Simulation summary

[r²SCAN+U] Cu4Pr4O11 (P2/m) (remark: 4f moments left out): energy of the lowest non-ferromagnetic order relative to the ferromagnetic state = -153 meV per magnetic atom
[r2SCAN] GaMn3Ti3Ge2 (P-62m): energy of the lowest non-ferromagnetic order relative to the ferromagnetic state = 137 meV per magnetic atom